Computed values

rhombohedral ordered Mg0.5Zn0.5SnO3 [R3, No. 146], (0001) in-plane biaxial strain of +1% by PBE+D3 => mean atomic volume 12.0 Å3/atom
trigonal BGaNP [P3m1, No. 156], pressurized to 6 GPa by r2SCAN+rVV10 => mean atomic volume 12.0 Å3/atom
CrCoSn2 [P2/m] by GGA-PBEsol => mean atomic volume 17.6 Å3/atom
rhombohedral ordered NiGe0.25Si0.75 [R3, No. 146], (0001) in-plane biaxial strain of -2.4% by r²SCAN => mean atomic volume 11.3 Å3/atom